Ba2Sc2O5 in Ima2 (temperature: 300) was studied in r2SCAN meta-GGA, where its lattice thermal conductivity in its best direction at 300 K by the Boltzmann equation in r2SCAN equals 3.83 W/(m K), its mean lattice thermal conductivity with one isotope of each element at 300 K by the Boltzmann equation in r2SCAN equals 3.18 W/(m K), its share of the heat-carrying phonons' scattering that is by four-phonon collisions at 300 K by the Boltzmann equation in r2SCAN equals 8.6 %, its free path beyond which half of the heat is carried at 300 K by the Boltzmann equation in r2SCAN equals 49.5 nm, its lattice thermal conductivity along a at 300 K by the Boltzmann equation in r2SCAN equals 2.60 W/(m K) and its lattice thermal conductivity along b at 300 K by the Boltzmann equation in r2SCAN equals 3.10 W/(m K).